According to RPBE, grain boundary diffusion of Cu along the Σ5 (310)[001] symmetric tilt grain boundary in fcc Rh (remark: the same calculation in r2SCAN missed its lab check) has a segregation energy from the Rh lattice interior, most stable bulk site as reference (negative = stable segregation) of -0.15 eV. At the PBEsol level, Au diffusion along the coincidence interface of Rh(111) with O-terminated α-quartz SiO2(0001) (matched at 13:4 surface cells, rotated by 13.9°, SiO2 strained by -1.5% and -1.5%) (remark: the same calculation in r2SCAN missed its lab check; an idealized interface) shows a segregation energy from the Rh lattice interior, most stable bulk site as reference (negative = stable segregation) of -0.85 eV. At the RPBE level, S interfacial diffusion along the coincidence boundary between Rh(111) and 3C-SiC(111) terminated by Si (4:3 surface unit cells, twist angle 30°, in-plane strain in SiC of 0.7% and 0.7%) (remark: the same calculation in r2SCAN missed its lab check; an idealized interface) shows a segregation energy from the Rh lattice interior, most stable bulk site as reference (negative = stable segregation) of -0.63 eV. At the PBEsol level, Cu hopping along the Rh/TiN coincidence interface (Rh(111) ∥ TiN(111), N-terminated) (16:13 surface unit cells, twist angle 13.9°, in-plane strain in TiN of -0.4% and -0.4%) (remark: the same calculation in r2SCAN missed its lab check; an idealized interface) shows a segregation energy from the Rh lattice interior, most stable bulk site as reference (negative = stable segregation) of -0.48 eV.